Simulation summary

Within ωB97M-V//ωB97X-D3(BJ), the gas-phase dissociation 1,3-C4H6 → CH2CHCHCH + H (parent molecule: 1,3-butadiene) (remark: not checked against measurements) is found to have a bond dissociation energy at 0 K of 4.76 eV.
the gas-phase dissociation GeMe3(OSiH3) → GeMe3 + SiH3O was studied in B2GP-PLYP-D3(BJ)//ωB97X-D3(BJ) (remark: not checked against measurements), where its bond dissociation energy at 0 K equals 4.92 eV.
Within r²SCAN-D4//ωB97X-D3(BJ), the gas-phase dissociation ZnMe(NiPr2) → Zn(NiPr2) + CH3 (remark: not checked against measurements) is found to have a bond dissociation energy at 0 K of 3.05 eV.
Within PBE0-D3(BJ)//ωB97X-D3(BJ), the gas-phase dissociation TaCl3(NMe2) → TaCl2(NMe2) + Cl (remark: not checked against measurements; a ground state's spin is unsure) is found to have a bond dissociation energy at 0 K of 4.67 eV.
Within r²SCAN-D4//ωB97X-D3(BJ), the reaction ReO2H(g) → Re(O)H(g) + O(g) (remark: not checked against measurements; a ground state's spin is unsure) is found to have a bond dissociation energy at 0 K of 7.08 eV.
Within ωB97M-V//ωB97X-D3(BJ), the gas-phase dissociation hfac → CF3C(O)CHCO + CF3 (parent molecule: the neutral radical of the hexafluoroacetylacetonato ligand) (remark: not checked against measurements) is found to have a bond dissociation energy at 0 K of 1.00 eV.
the gas-phase dissociation SiPhF3 → SiF3 + Ph was studied in B2GP-PLYP-D3(BJ)//ωB97X-D3(BJ) (remark: not checked against measurements), where its bond dissociation energy at 0 K equals 4.71 eV.
Within CCSD(T)//ωB97X-D3(BJ), the gas-phase diatomic PO dissociating to P + O (remark: not checked against measurements) is found to have a bond dissociation energy at 0 K of 5.99 eV.